Calculated properties

WC predicts that La3FeAl2O9 [P-3m1, No. 164] has a largest spin moment on one atom of 3.895 μB.

HSE12+SOC gives the (110) facet of ordered Ba0.5Ca1.5Ge [Pmc21, No. 26] (13.0 Å thin film) an ionization energy of 2.59 eV.

PET-MAD-S 1.6+D3(BJ) (machine-learned potential) predicts that ZrSe2Br2 [P-1, No. 2] has a volume of 27.8 Å³/atom.

hybrid DFT (HSE06) gives the Cu_Pt defect (12-fold site) in CoPt2 [P-62m, No. 189] (on 1 of 18 sublattice sites) a density of states within about 0.4 eV of the Fermi level of 0.319 states/eV per atom, a spin polarisation near the Fermi level of -20.10 %, a net spin moment of the cell of 25.68 μB and a largest spin moment on one atom of 2.528 μB.